Tc(CO)3(OH)·H2O [No. 82] was studied in r2SCAN + SOC, where its r2SCAN gap with the coupling equals 3.26 eV.

Within DFT-r2SCAN, InCoZr [No. 189] is found to have a quadrupole coupling size (In) of 123 MHz and a highest NQR line (In) of 20.3 MHz.

Ir5Hf4Mg [No. 123] was studied in DFT-r2SCAN, where its states at the Fermi level per eV per atom of its element (Hf 5d) equals 0.44 and its states at the Fermi level per eV per atom of its element (Ir 5d) equals 0.47.

Within DFT-r2SCAN, Zn10LaSr [No. 47] is found to have a states at the Fermi level per eV per atom of its element (Sr 4d) of 0.59, a states at the Fermi level per eV per atom of its element (La 5d) of 0.91, a states at the Fermi level per eV per atom of its element (La 4f) of 0.10 and a states at the Fermi level per eV per atom of its element (Zn 3d) of 0.007.

Au2BiTe [R-3m] was studied in r2SCAN+rVV10, where its formation energy equals 0.0 eV per atom.

NpU3Rb2O12 [No. 166] was studied in DFT-r2SCAN, where its volume equals 19 Å³ per atom.

PbTlRb2F6 [No. 5] was studied in DFT-r2SCAN, where its nearest neighbours (Tl–F) equals 2.39 Å, its nearest neighbours (Pb–F) equals 2.40 Å and its nearest neighbours (Rb–F) equals 2.81 Å.

Zr2MgAg2F14 [No. 12] was studied in r2SCAN shifted to the HSE06 gap, where its refractive index at long wavelengths equals 1.68, its electronic permittivity equals 2.81, its refractive index at 589 nm equals 1.78, its birefringence at long wavelengths equals 0.395, its birefringence at 589 nm equals 0.580 and its Abbe number equals 6.3.